First-principles data

| crystal | space group | case | functional | remark | result |
|---|---|---|---|---|---|
| electron-impact ion-pair formation from gas-phase In(NCO) giving In⁺ + NCO⁻ | - | - | PBE0-D3(BJ)//ωB97X-D3(BJ) | not checked against measurements | minimum energy thermochemically required for the reaction at 0 K 6.53 eV |
| gaseous IrH(CO)4⁻ | - | doublet, anion of: tetracarbonylhydridoiridium | ωB97X-D3(BJ) | - | interatomic distance d(Ir-H) 1.642 Å; shortest distance from the central iridium atom to a ligand carbon atom 1.907 Å; longest Ir–C distance from the central atom to a ligand 2.189 Å; smallest angle subtended at iridium by two bonded carbon atoms 90 deg; maximum bond angle θ(C-Ir-C) 121 deg; smallest C–Ir–H bond angle 88 deg |
| substitutional Cl on the O site in amorphous Ga-Zn-O (Ga:Zn = 1:5) | - | O site, original bond lengths 1.84 Å (Ga) and 1.96, 2.06, 2.15 Å (Zn) | DD-PBE0 | a learned potential made the glass; not checked against measurements; one site in one model; the ion has left its site, so it's more like an interstitial near a neutral vacancy | transition level (+1/−1) below E_c 0.48 eV |
| gas-phase reaction Ru(tmm)(CO)2 + Si(NH2)(OSiH3)3 → RuH(NHSi(OSiH3)3)(tmm)(CO)2 | - | second reactant: a molecular model of an amino group on oxide; surface modeled: silicon oxynitride; tmm: trimethylenemethane | transition-state theory with Eckart tunneling on PBE0-D3(BJ)//ωB97X-D3(BJ) | not checked against measurements; in ωB97M-V at 300 °C it's limited by the product's own Gibbs energy, so only an upper bound; the pair has a much lower bound form, so the molecule may stay on the site instead; a species has a lower, rearranged form; needs a change of spin, so may be far slower; a species is a high-lying triplet, not what would really form | log10 of the singlet-channel high-pressure limiting rate coefficient in cm³ molecule⁻¹ s⁻¹ at 100 °C -35.9; log10 of the singlet-channel high-pressure limiting rate coefficient in cm³ molecule⁻¹ s⁻¹ at 200 °C -31.7; log10 of the singlet-channel high-pressure limiting rate coefficient in cm³ molecule⁻¹ s⁻¹ at 300 °C -28.8; log10 of the singlet-channel high-pressure limiting rate coefficient in cm³ molecule⁻¹ s⁻¹ at 400 °C -26.8 |
| amorphous Ta2O5 film surface with an areal OH density of 4.7/nm² | - | reaction HfCpCl3 → Hf(C5H5)Cl2* + Cl* (HfCpCl3 = trichloro(cyclopentadienyl)hafnium), lateral cell area 1.27 nm², under 10 Pa of gas | transition-state theory on rev-vdW-DF2//r²SCAN+rVV10 | this method missed its lab check on sticking probabilities; includes a surface proton's move; one patch of a glass that a learned potential made; the product can fall back, so it assumes a further step that takes 1 s; the saddle may be that of another motion; the slab has a lower form | log10 of the net rate per site in s⁻¹ at 150 °C, ignoring competing reactions -3.8; log10 of the net rate per site in s⁻¹ at 250 °C, ignoring competing reactions -3.0; log10 of the net rate per site in s⁻¹ at 350 °C, ignoring competing reactions -3.5; log10 of the net rate per site in s⁻¹ at 450 °C, ignoring competing reactions -4.9 |
| β-Si3N4 | P63/m | vacancy of Si, charge -3, spin 1/2, about Cs symmetry, nucleus: N with 2 Si at 1.62 Å, 3.04 Å from the atom with the most spin, mean of 2 alike | DD-PBE0 on HSE06 geometries | - | isotropic hyperfine parameter A_iso of ¹⁴N 4.53 MHz; b(¹⁴N) in A∥ = a + 2b 1.16 MHz; e²Qq/h (¹⁴N) 0.95 MHz; integrated spin magnetization in the atom's Voronoi volume 0.021 electrons |
| gas-phase reaction Ta(vinyl)Cl4 → TaHCl4 + C2H2 | - | - | transition-state theory on ωB97M-V//PBE0-D3(BJ) | not checked against measurements; the saddle lies below the separated products | decadic logarithm of k∞ in s⁻¹ at a temperature of 200 °C -5.2; decadic logarithm of k∞ in s⁻¹ at a temperature of 300 °C -2.0; decadic logarithm of k∞ in s⁻¹ at a temperature of 400 °C 0.3 |
| HfO2 (amorphous) | - | one N2 molecule, at one supercell's bottleneck, with a closest N–O contact of 2.12 Å and its centre 1.35 Å from the nearest atom of the empty host | PBE0-D3(BJ) on r²SCAN+rVV10 geometries | not checked against measurements; a learned potential made the glass; bonds of the glass change; for the intact gas, which may also react with the glass; the gas reacts beyond the saddle; a lower path may be missing | activation energy for permeation, from the gas phase to the top of the easiest path through the glass 6.43 eV; diffusion activation energy E_D (maximum along the most favourable pathway through the glass, measured from the most stable site) 4.62 eV |